Simulation summary

Calculations on an O atom (bonded to 1 In and 2 Ga; 3.73 Å from the defect) at interstitial H (charge -1; as a hydroxyl; nearest metals Ga at 2.4 Å, Zn at 2.5 Å, Ga at 2.7 Å, In at 2.9 Å and Zn at 3.0 Å) in amorphous InGaZnO4 with a low mass density of 5.53 g cm⁻³ with r²SCAN (remark: such values missed their lab check; a learned potential made the glass; metals trap two of the electrons, and in HSE06 such forms are almost never as stable as charge +1; includes a lasting rearrangement of the glass) yield a quadrupole coupling C_Q of ¹⁷O of 3.97 MHz and a field-gradient asymmetry η of 0.73.

With r²SCAN, we obtain for an O atom (bonded to 4 In at 2.09 to 2.32 Å) in amorphous indium gallium zinc oxide with an atomic ratio of In:Ga:Zn = 10:1:1 (quenched sample no. 2, free of defects) (remark: such values missed their lab check; a learned potential made the glass) a quadrupole coupling C_Q of ¹⁷O of 3.47 MHz and a field-gradient asymmetry η of 0.24.